Calculated properties

At the r2SCAN+U level, GeV₃O₉ [Cc] shows a m_e* (13° from c*) of 1.3 m_e, an effective mass of electrons along the crystallographic b axis of 1.4 m_e and an electron effective mass m_e* at 13° from a of 3.8 m_e.

At the r²SCAN level, TlPuTeO₆ [C2/m] shows a splitting between the top valence band and the next same-spin band of 0.08 eV.

At the r²SCAN level, C6H8AgBF4N4 [P-1] shows a r2SCAN band gap before spin-orbit correction of 3.74 eV.

At the r²SCAN level, Ca3MgIn4 [P4/mmm] shows a formation enthalpy of -0.47 eV per atom.